DFT (PBEsol) run on Ga2AlN3 (space group I-4m2), strained +3% in shear between [100] and [001] finished: low-frequency dielectric constant = 10